We ran HSE on a neutral gold monovacancy in Ba2Pd4AuSn3 (No. 115) (relative to the pure elements, supercell of 40 atoms) (remark: doubtful: it includes the strain energy of another functional's geometry) and found that its defect formation energy is 0.94 eV. When Cs2LiFeCl6 (No. 225) is calculated with MS-PBEl (remark: not the ground state; doubtful), the mean electron mass is 4.18 m_e. When the neutral oxygen self-interstitial in GeAl2O4 (No. 40) (relative to the pure elements, supercell of 42 atoms) is calculated with GGA-PBEsol, the defect formation energy is -1.11 eV. We ran HSE on the (11-20) facet of Mg5Zn (No. 187) (4.7 Å thick) and found that its work function is 3.60 eV. When a neutral cobalt antisite on the iron site in Fe2Co3 (No. 139) (calculated in a cell of 25 atoms) is calculated with GGA-PBEsol, the density of states within about 0.4 eV of the Fermi level is 0.906 states/eV per atom, the spin polarisation near the Fermi level is -61.51 %, the net spin moment of the cell is 51.12 μB and the largest spin moment on one atom is 2.698 μB. When rhodium incorporated on the silver sublattice in alpha′-Ag3In (substitution level 1/24) is calculated with r2SCAN+rVV10 (remark: doubtful: the average over energy may be far from the value at the Fermi level itself, and can even change the other way), the density of states within about 0.4 eV of the Fermi level is 0.322 states/eV per atom. We ran r²SCAN on P substituting for Se in BaAg2SnS2Se2 (C2) (1 in 8) and found that its substitution energy is 1.68 eV. When a neutral Ta vacancy in a sheet of Ta3CSe3 (28-atom cell) is calculated with r²SCAN (remark: doubtful), the work function is 5.07 eV. We ran PBEsol+U on the (001) facet of NaCuF3 (sodium copper trifluoride) (No. 62) (8.1 Å thick) (remark: doubtful: the run may have ended in a false, metastable or unconverged electronic or spin state) and found that its largest spin moment on one atom is 0.000 μB. When a neutral In vacancy (site 2 of 4) in In7AlSb8 (Amm2) (32-atom cell, from the pure elements) is calculated with r2SCAN+D3(BJ), the defect formation energy is 2.65 eV. When a (001) surface slab of Co2Ag2Cu (around 11 Å in thickness, indices relative to the ordered structure's axes, outermost Ag exchanged for Ru) is calculated with PBEsol+DMFT, the largest lasting moment of a d shell in the paramagnet is 1.074 μB, the largest instantaneous moment of a d shell is 1.682 μB and the mass enhancement of the quasiparticles is 2.288. We ran r²SCAN on the (010) facet of Rh2O3 (rhodium(III) oxide) (No. 60) (10.3 Å thick) and found that its mean distance to the nearest neighbour is 1.983 Å, its distance between the film's outermost nuclei is 9.636 Å and its shortest distance between two atoms is 1.867 Å. When FePtNi3 (No. 8) is calculated with rMS-RPBEl, the net moment is 1.05 μB/atom. When a neutral nickel monovacancy (site 2 of 4) in RhCoNi4Al6 (No. 25) (calculated in a cell of 24 atoms) is calculated with HSEsol, the density of states within about 0.4 eV of the Fermi level is 0.215 states/eV per atom, the spin polarisation near the Fermi level is 16.76 %, the net spin moment of the cell is 3.903 μB and the largest spin moment on one atom is 1.455 μB. When the (110) facet of TaNbMoCr (No. 216) (4.4 Å thick) is calculated with GGA-PBEsol, the work function is 4.52 eV. We ran PBEsol+DMFT on Fe3Ge (Pm-3m) and found that its largest lasting moment of a d shell in the paramagnet is 1.759 μB and its largest instantaneous moment of a d shell is 2.313 μB.